Simulation summary

We ran r2SCAN+U+rVV10 on the (11-1) surface of Cu2VO3(PO4) in Cc and found that its surface energy is 0.73 J/m².
When the (001) surface of ZrNiGe2 in P4/nmm is calculated with DFT-r2SCAN, the surface energy is 1.38 J/m².
We ran r2SCAN+rVV10 on Ba8Ag7InTe8F8 (102) in I-4m2, #119 and found that its surface energy is 0.45 J/m².
When intermetallic BaPd3Cu2 (20-21) in P6/mmm, #191 is calculated with DFT-PBEsol, the surface energy is 1.33 J/m².
When Ti2FeRu2Rh3B2 (130) in Pbam, #55 is calculated with DFT-r2SCAN, the surface energy is 2.66 J/m².
When the (10-11) surface of BiAlO3 in R3m is calculated with DFT-r2SCAN, the surface energy is 0.97 J/m².
We ran r2SCAN+U on BaMn2Si2O7 (112) in C2/c, #15 and found that its surface energy is 0.88 J/m².
We ran DFT-r2SCAN on the (001) surface plane of silver tin tungsten oxide AgSn8W7O32 in P1, #1 and found that its surface energy is 0.22 J/m².